First-principles data

[DFT (r2SCAN)] trigonal ScAlN₂ [P3m1] (remark: doubtful): harmonic average of the effective mass of holes over crystal directions = 4.847 m_0
[GFN1-xTB (tight binding)] WMo3S8 [P-6m2] (remark: doubtful: it relaxed to a cell whose proportions differ from the given one's by over 8%; without LO-TO splitting): maximum zone-center phonon frequency (no LO-TO splitting) = 444 1/cm
[DFT (PBEsol)] Cr3TiSi4 [R3]: calculated band-gap energy = 0.0 eV
[MACE-MPA-0 (machine-learned potential)] monoclinic Ga₆N₅P [Cm], (001)-plane biaxial strain: +3%: E_strain = 14.66 meV/atom, avg. in-plane stress (+ = tension) = 5.735 GPa
[DFT (LDA)] trigonal GaBSb₂ [P3m1]: single-crystal elastic constant C33 = 182.2 GPa, single-crystal elastic constant C44 = 38.40 GPa
[PET-OMAD-S (machine-learned potential)] tetragonal YCd₄SbO₄ [P4/mmm], at p = 2.5 GPa: softest optical mode frequency at q = 0 (negative if unstable) = 42.71 1/cm
[SCAN] rhombohedral K₃NaCrCl₆ [R3̄m]: magnetic moment per atom = 0.4 Bohr magnetons per atom
[DFT (LDA)] SnGeS2, sheet, -1.5% uniaxial strain in its plane, at right angles to a shortest lattice vector: ionization potential = 5.1 eV